When the reaction N-H* + N-B(NH2)2* → (N)2B(NH2)* + NH3 (condensation; following N-H* + BCl3 → N-BCl2* + HCl and then N-BCl2* + NH3 → N-BCl(NH2)* + HCl and then N-BCl(NH2)* + NH3 → N-B(NH2)2* + HCl; the grafted B is bonded to one NH of the surface) on β-Si₃N₄(0001) with NH₂ at 6.0 × 10¹⁴ cm⁻² and NH at 6.0 × 10¹⁴ cm⁻² (1.50 nm² cell) is calculated with r2SCAN+rVV10 (remark: the saddle covers only part of the step), the TS bond length of the new H-N bond is 1.04 Å, the TS bond length of the new B-N bond is 2.41 Å, the saddle-point distance R(N···H) of the bond broken in the reaction is 2.43 Å and the saddle-point distance R(B···N) of the bond broken in the reaction is 1.53 Å.